{"compound": "Ga7AgEu2", "space_group": "P-4m2, #115", "method": "r2SCAN", "enthalpy of formation [eV/atom]": -0.49}
{"compound": "Al2BeSiN4", "space_group": "I-4, #82", "method": "r2SCAN+rVV10", "ρ_calc [g/cm³]": 3.27, "atomisation energy per atom [eV/atom]": 5.95}
{"compound": "CoLaO3(1-20) surface", "space_group": "C2/c, #15", "method": "r2SCAN", "surface formation energy [J m⁻²]": 1.22}
{"compound": "InPS4", "space_group": "I-4, #82", "method": "HSE06", "enthalpy of formation [eV/atom]": -0.46}
{"compound": "AlSm4Se2", "space_group": "Cmcm, #63", "method": "r2SCAN+rVV10", "enthalpy of formation [eV/atom]": -1.31}
{"compound": "VGaO4", "space_group": "P-1, #2", "method": "r2SCAN", "ρ_calc [g/cm³]": 5.24, "atomisation energy per atom [eV/atom]": 5.44}
{"compound": "Y3C2", "space_group": "P-3m1, #164", "method": "r2SCAN", "logarithmic average phonon frequency ω_log in r2SCAN [meV]": 23.7, "λep⟨(ħω)²⟩ with the r²SCAN functional [meV²]": 190}
{"compound": "Ba2TeCl2", "space_group": "P-3m1, #164", "method": "r2SCAN", "ρ_calc [g/cm³]": 4.20, "signed distance to the hull of all other phases (positive above) [meV/atom]": 8, "atomisation energy per atom [eV/atom]": 4.40}
{"compound": "ScBiO3", "space_group": "R3c, #161", "method": "r2SCAN", "modulus of rigidity [GPa]": 42, "Young's modulus [GPa]": 109}
{"compound": "Cu3Ga3SiSe8", "space_group": "P-4", "method": "r2SCAN", "magnetization M [μ_B/atom]": 0.00}
{"compound": "layered NbLiO2", "method": "AFQMC on cohesion (against r2SCAN)", "cohesive energy correction ΔE_coh from AFQMC [eV/atom]": 0.17}
{"compound": "CuV4O11", "space_group": "Cm", "system": "(001) surface", "method": "r2SCAN", "remark": "perhaps lowered by a distortion", "surface formation energy [J m⁻²]": 0.54}
{"compound": "Ti3Zr2Ge4", "space_group": "Pnma, #62", "method": "r2SCAN", "modulus of rigidity [GPa]": 95, "Young's modulus [GPa]": 233}
{"compound": "Fe2Ge", "space_group": "P-3m1, #164", "method": "r2SCAN", "calculated bandgap [eV]": 0.00}
{"compound": "Sn6Fe6Zr(10-10) surface", "space_group": "P6/mmm, #191", "method": "r2SCAN", "surface formation energy [J m⁻²]": 1.17}
{"compound": "V12FeGa3", "space_group": "Pmmm", "method": "r2SCAN+DMFT at 600 K with a fixed double counting", "proportion of states on the magnetic ions at the poorer edge of the DMFT band gap, defined as 0 if the gap is absent or set by a broad band [%]": 0.00, "site-averaged persistent magnetic moment μ_Fe in DMFT [μB]": 0.11}